First-principles data

[r²SCAN] AlLaSi₂ [P-3m1, No. 164], (0001) face, terminated by Al over Si: electron work function = 4.31 eV
[r²SCAN] Co₄TiMg [F-43m, No. 216], (1 1 1) face, terminated by 3 Co over Ti: electron work function = 4.95 eV